formula  space group  system  theory  remark  result
monoclinic sodium hydrogen sulfide  P2₁/m, monoclinic  (110) facet, 8.7 Å thick  DFT (r2SCAN)  -  separation of the film's two opposite outermost atomic planes 8.158 Å; closest atom–atom distance 1.342 Å
TaWS2Se2  P-6m2  Bi substituting for Se, 1 in 8  r2SCAN+D3(BJ)  -  a 3.307 Å; cell parameter along the c axis 12.82 Å; avg. dopant–NN distance (3 neighbors) 2.916 Å; relative change in volume per atom 1.499 %
trigonal ordered Cd₀.₅Hg₀.₅Se  P3m1, trigonal  (112̄0) facet, 8.7 Å thick  PW91  -  ionization potential (IP) 5.58 eV
tetragonal B₄CoFeMo₄  P4/m, tetragonal  -  DFT-PBE  -  N(E) within ~0.4 eV of EF 0.633 states/eV per atom; spin polarization around the Fermi energy -10.31 %; maximum local spin moment 1.818 μ_B
FeOCl-type zirconium nitride iodide  -  2D slab, 2-layer slab  r2SCAN+D3(BJ)  -  electron affinity χ 4.42 eV
Cd2Zn3S3Se2  R3m  (11-20) surface, 3.9 Å film  LAK  doubtful: it includes the strain energy of another functional's geometry  surface energy per unit area 0.36 J m-2
tetragonal ordered Hf₀.₅Ti₀.₅O₂  I4̄m2, tetragonal  (100) facet, 5.8 Å thick  hybrid DFT (HSE06)  -  computed minimum direct band gap 4.387 eV
Bi₂SSb₂SeTe₄  -  Sn at the Sb position (Sn(Sb)) (site 2 of 2) in a sheet, substitution level 1/4  DFT-PBEsol  doubtful: it includes the strain energy of another functional's geometry  energy of substitution -0.02 eV